Simulation summary

AsCdSbSn (Cc); r2SCAN+rVV10; shear modulus 22 GPa; elastic modulus 59 GPa
O2ScSn (R-3m); r²SCAN; shear modulus 58 GPa; elastic modulus 150 GPa
TiNbGa (P63/mmc); r²SCAN; shear modulus 87 GPa; elastic modulus 220 GPa
OScY3 (Pm-3m); r²SCAN; shear modulus 38 GPa; elastic modulus 95 GPa
AgAsGa2Se2 (I-4m2); r²SCAN; shear modulus 24 GPa; elastic modulus 64 GPa
Ge8Ni7Pd (P-1); r²SCAN; shear modulus 67 GPa; elastic modulus 174 GPa
RhSe4V2 (C2/m); r²SCAN; shear modulus 47 GPa; elastic modulus 117 GPa
spinel CuS4Ti2; r²SCAN; shear modulus 41 GPa; elastic modulus 108 GPa